Calculations on 3C-AlN with derived from a search for surface states (r2SCAN) yield a semi-local surface gap normalised to the bulk value, Eg,surf/Eg,bulk of 85 %.
With derived from a search for surface states (r2SCAN), we obtain for orthorhombic PbZrO3 (remark: may differ on a face or cut of like energy) a semi-local surface gap normalised to the bulk value, Eg,surf/Eg,bulk of 92 %.
With derived from a search for surface states (r2SCAN+rVV10), we obtain for BaLaAgTe3 (No. 62) (remark: may differ on a face or cut of like energy) a semi-local surface gap normalised to the bulk value, Eg,surf/Eg,bulk of 76 %.
With derived from a search for surface states (r2SCAN), we obtain for CaHfN2 (R-3m) a semi-local surface gap normalised to the bulk value, Eg,surf/Eg,bulk of 93 %.
Calculations on Cd2GeSiP4 (No. 82) with derived from a search for surface states (r2SCAN) (remark: may differ on a face or cut of like energy) yield a semi-local surface gap normalised to the bulk value, Eg,surf/Eg,bulk of 67 %.
With derived from a search for surface states (r2SCAN), we obtain for ZnTe (No. 216) a semi-local surface gap normalised to the bulk value, Eg,surf/Eg,bulk of 100 %.
With derived from a search for surface states (r2SCAN), we obtain for ZnBeO2 (No. 33) (remark: may differ on a face or cut of like energy) a semi-local surface gap normalised to the bulk value, Eg,surf/Eg,bulk of 93 %.
Calculations on YInO3 (No. 185) with derived from a search for surface states (r2SCAN) yield a semi-local surface gap normalised to the bulk value, Eg,surf/Eg,bulk of 94 %.
With derived from a search for surface states (r2SCAN+rVV10), we obtain for Tl2Hg3Te4 (No. 15) a semi-local surface gap normalised to the bulk value, Eg,surf/Eg,bulk of 100 %.
With derived from a search for surface states (r2SCAN), we obtain for wurtzite-derived BeSiN2 a semi-local surface gap normalised to the bulk value, Eg,surf/Eg,bulk of 73 %.
Calculations on stannite Cu2CdSiTe4 (I-42m) with derived from a search for surface states (r2SCAN+rVV10) yield a semi-local surface gap normalised to the bulk value, Eg,surf/Eg,bulk of 100 %.
Calculations on CuCdAlS3 (No. 20) with derived from a search for surface states (r2SCAN) (remark: may differ on a face or cut of like energy) yield a semi-local surface gap normalised to the bulk value, Eg,surf/Eg,bulk of 100 %.